Calculated properties

BaCa2MoN4 [Pbca] by DFT-r2SCAN -> nearest neighbours (Mo–N) 1.85 Å, nearest neighbours (Ca–N) 2.35 Å, nearest neighbours (Ba–N) 2.71 Å